Computed values

When the wet-etch step in which HCl in water breaks the In-O bond of the In₂O₃ cluster model InF₂(H₂O)-OIn(OH)₂(H₂O) (3 extra explicit H2O, [preassociated etchant] = 1 M, via initial coordination of the entering group to the metal) is calculated with LC-ωPBE-D3(BJ)/SMD//B3LYP-D4 (remark: this method missed its lab check; the change with temperature is unreliable; the metal has fewer neighbors than in many solids, so may react far more easily than its film; the metal may hold too few waters; ωB97M-V's barriers on metals are below measured ones; forms with a further bridge, which can be much lower, were left out), the log10 of the Eyring rate constant per bond (s⁻¹) at 80 °C and 1 M preassociated etchant is 7.4.